## Cs2PtI3F3 (Fmm2)
PBEsol results
remark: without LO-TO splitting
ω_max(Γ): 529 1/cm

## Ti2SnO6 (C222)
MACE-MPA-0 (machine-learned potential) results
remark: without LO-TO splitting
ω_max(Γ): 869 1/cm

## Au3In (Pm-3m)
PBEsol results
remark: without LO-TO splitting
ω_max(Γ): 138 1/cm

## Mg2Cd2S3Se (Cmmm)
PBEsol+D3(BJ) results
remark: without LO-TO splitting
ω_max(Γ): 315 1/cm

## HgZn (P-6m2)
PBE results
remark: without LO-TO splitting
ω_max(Γ): 151 1/cm

## Ge3Si (R3m), +2.4% biaxial strain in the (11-20) plane
PBEsol results
remark: without LO-TO splitting
ω_max(Γ): 380 1/cm

## WMoO6 (P4cc), -2.4% biaxial strain in the (001) plane, other dimensions held
MACE-MPA-0 (machine-learned potential) results
remark: without LO-TO splitting
ω_max(Γ): 1019 1/cm

## B2 FeCo
WC results
remark: without LO-TO splitting
ω_max(Γ): 249 1/cm

## 1T-HfSe2 (P-3m1), -0.5% uniaxial strain along [11-20]
rev-vdW-DF2 results
remark: without LO-TO splitting
ω_max(Γ): 225 1/cm

## W2Mo2S5Se3 (P3m1), +1.2% biaxial strain in the (0001) plane
r2SCAN+D3(BJ) results
remark: without LO-TO splitting
ω_max(Γ): 444 1/cm

## SrCd2P2 (P-3m1)
PBE results
remark: without LO-TO splitting
ω_max(Γ): 245 1/cm

## caesium silver antimony iodide (Cs2AgSbI6) (P4/mmm)
PBE+D3 results
remark: without LO-TO splitting
ω_max(Γ): 129 1/cm